First-principles data

We ran DFT-LDA on the (10-10) surface of wurtzite ZnS (space group P63mc) (13.0 Å film) and found that its mean NN distance is 2.248 Å, its distance between the top and bottom atomic planes of the slab is 11.09 Å and its min. internuclear distance is 2.171 Å.
When the (110) face of L10 NiFe (space group P4/mmm, #123) (film 10.5 angstroms in thickness) is calculated with GGA-PBEsol, the mean NN distance is 2.448 Å, the distance between the top and bottom atomic planes of the slab is 8.716 Å and the min. internuclear distance is 2.427 Å.
When the (001) face of PtSn4 (space group Ccce, #68) (film 9.6 angstroms in thickness) is calculated with GGA-PBEsol, the mean NN distance is 2.674 Å, the distance between the top and bottom atomic planes of the slab is 8.324 Å and the min. internuclear distance is 2.628 Å.
When the (110) face of rutile germanium oxide (space group P4_2/mnm, #136) (film 9.4 angstroms in thickness) is calculated with r2SCAN meta-GGA, the mean NN distance is 1.841 Å, the distance between the top and bottom atomic planes of the slab is 8.684 Å and the min. internuclear distance is 1.792 Å.
When a 2D form of CuTeBr (space group Fddd, #70) (1 layer thick) is calculated with PBE+D3(BJ), the mean NN distance is 2.507 Å, the height difference Δz between the highest and lowest atoms is 3.232 Å, the cell length a is 5.163 Å and the lattice parameter b is 21.74 Å.
When the (0001) face of hcp ruthenium metal (space group P6_3/mmc, #194) (film 4.3 angstroms in thickness) is calculated with GGA-PBE, the mean NN distance is 2.538 Å, the distance between the top and bottom atomic planes of the slab is 1.992 Å and the min. internuclear distance is 2.538 Å.
We ran GGA-PBE on the (110) face of Co2Cu (space group I4/mmm, #139) (film 9.0 angstroms in thickness) and found that its mean NN distance is 2.422 Å, its distance between the top and bottom atomic planes of the slab is 7.216 Å and its min. internuclear distance is 2.348 Å.
We ran GGA-PBE on the (001) face of cubic titanium(IV) sulfide (space group Fd-3m, #227) (film 4.9 angstroms in thickness) and found that its mean NN distance is 2.299 Å, its distance between the top and bottom atomic planes of the slab is 2.724 Å and its min. internuclear distance is 2.299 Å.
When the (11-20) face of InAl2BP4 (space group P3m1, #156) (film 7.5 angstroms in thickness) is calculated with r2SCAN meta-GGA, the mean NN distance is 2.205 Å, the distance between the top and bottom atomic planes of the slab is 6.761 Å and the min. internuclear distance is 1.892 Å.
We ran GGA-PBEsol on the (001) face of CrFeAs (space group P4/nmm, #129) (film 11.7 angstroms in thickness) (remark: doubtful) and found that its mean NN distance is 2.416 Å, its distance between the top and bottom atomic planes of the slab is 9.320 Å and its min. internuclear distance is 2.387 Å.
When the (101) face of TiMo5 (space group P4/mmm, #123) (film 9.0 angstroms in thickness) is calculated with GGA-PBE, the mean NN distance is 2.623 Å, the distance between the top and bottom atomic planes of the slab is 7.603 Å and the min. internuclear distance is 2.526 Å.
When the (10-10) face of MgZn2-type BaMg2 (film 16.8 angstroms in thickness) is calculated with DFT-LDA, the mean NN distance is 3.270 Å, the distance between the top and bottom atomic planes of the slab is 14.91 Å and the min. internuclear distance is 3.026 Å.
We ran GGA-PBEsol on the (11-20) face of InGaAl2P4 (space group P3m1, #156) (film 3.9 angstroms in thickness) and found that its mean NN distance is 2.321 Å, its distance between the top and bottom atomic planes of the slab is 2.685 Å and its min. internuclear distance is 2.286 Å.
We ran r2SCAN meta-GGA on the (100) face of Ta3WN4 (space group Imm2, #44) (film 4.4 angstroms in thickness) and found that its mean NN distance is 2.099 Å, its distance between the top and bottom atomic planes of the slab is 2.805 Å and its min. internuclear distance is 2.068 Å.
When the (100) face of LiBeAs (space group P4/nmm, #129) (film 5.6 angstroms in thickness) is calculated with GGA-PBE, the mean NN distance is 2.357 Å, the distance between the top and bottom atomic planes of the slab is 4.079 Å and the min. internuclear distance is 2.182 Å.
We ran DFT-LDA on the (100) surface of WMoSi4 (space group Cmmm) (6.7 Å film) and found that its mean NN distance is 2.530 Å, its distance between the top and bottom atomic planes of the slab is 4.527 Å and its min. internuclear distance is 2.491 Å.
We ran GGA-PBE on the (11-20) face of InGaN2 (space group R3m, #160) (film 10.2 angstroms in thickness) and found that its mean NN distance is 1.981 Å, its distance between the top and bottom atomic planes of the slab is 8.916 Å and its min. internuclear distance is 1.877 Å.
We ran GGA-PBE on the (010) surface of HfPtSi (space group Pnma) (3.9 Å film) and found that its mean NN distance is 2.571 Å, its distance between the top and bottom atomic planes of the slab is 2.506 Å and its min. internuclear distance is 2.484 Å.
When the (010) face of ScMnAu4 (space group C2/m, #12) (film 3.6 angstroms in thickness) is calculated with GGA-PBE, the mean NN distance is 2.663 Å, the distance between the top and bottom atomic planes of the slab is 2.689 Å and the min. internuclear distance is 2.661 Å.
When a 2D form of YNbSe4 (space group P2/m, #10) (3-layer-thick film) is calculated with PBE+D3(BJ), the mean NN distance is 2.625 Å, the height difference Δz between the highest and lowest atoms is 15.07 Å and the average interlayer spacing is 5.915 Å.
We ran DFT-LDA on the (11-20) surface of K2ClI (space group R-3m) (11.4 Å film) and found that its mean NN distance is 3.079 Å, its distance between the top and bottom atomic planes of the slab is 9.500 Å and its min. internuclear distance is 2.950 Å.
We ran PBE+D3(BJ) on a 2D form of NbSn2S4Se2 (space group Cm, #8) (2-layer-thick film) and found that its mean NN distance is 2.532 Å, its height difference Δz between the highest and lowest atoms is 9.070 Å and its average interlayer spacing is 5.876 Å.
When the (11-20) face of NaMoO2 (space group R-3m, #166) (film 7.1 angstroms in thickness) is calculated with GGA-PBEsol, the mean NN distance is 2.105 Å, the distance between the top and bottom atomic planes of the slab is 6.399 Å and the min. internuclear distance is 1.978 Å.
When the (11-20) face of InB3P2Sb2 (space group R3m, #160) (film 5.6 angstroms in thickness) is calculated with r2SCAN meta-GGA, the mean NN distance is 2.114 Å, the distance between the top and bottom atomic planes of the slab is 4.572 Å and the min. internuclear distance is 1.876 Å.
We ran GGA-PBE on the (10-10) face of AuCuGe2 (space group P-3m1, #164) (film 13.7 angstroms in thickness) and found that its mean NN distance is 2.541 Å, its distance between the top and bottom atomic planes of the slab is 12.24 Å and its min. internuclear distance is 2.447 Å.
When the (100) face of CuTe2I (space group P2_1/c, #14) (film 7.9 angstroms in thickness) is calculated with GGA-PBEsol, the mean NN distance is 2.525 Å, the distance between the top and bottom atomic planes of the slab is 5.676 Å and the min. internuclear distance is 2.481 Å.
When a (110)-cut slab of tantalum monoboride (thickness ~11 Å, Hf replacing the outermost Ta atoms) is calculated with GGA-PBE, the mean NN distance is 2.283 Å, the height difference Δz between the highest and lowest atoms is 9.837 Å and the substituent–host NN distance in the slab is 2.272 Å.
We ran GGA-PBE on the (100) surface of Ca6AuMg (space group C2/m) (5.9 Å film) and found that its mean NN distance is 3.145 Å, its distance between the top and bottom atomic planes of the slab is 4.770 Å and its min. internuclear distance is 3.007 Å.
We ran GGA-PBE on the (100) face of Cu2CoO3 (space group Pmmn, #59) (film 3.8 angstroms in thickness) (remark: not the ground state) and found that its mean NN distance is 1.755 Å, its distance between the top and bottom atomic planes of the slab is 2.710 Å and its min. internuclear distance is 1.718 Å.
When the (100) face of W2Mo3 (space group C2/m, #12) (film 6.4 angstroms in thickness) is calculated with GGA-PBEsol, the mean NN distance is 2.601 Å, the distance between the top and bottom atomic planes of the slab is 4.836 Å and the min. internuclear distance is 2.556 Å.
When the (11-20) surface of Mg2LaTaO6 (space group R-3) (8.4 Å film) is calculated with GGA-PBEsol, the mean NN distance is 2.008 Å, the distance between the top and bottom atomic planes of the slab is 6.985 Å and the min. internuclear distance is 1.866 Å.
When the (11-20) surface of CoPd (space group R-3m) (8.0 Å film) is calculated with GGA-PBE, the mean NN distance is 2.511 Å, the distance between the top and bottom atomic planes of the slab is 6.862 Å and the min. internuclear distance is 2.386 Å.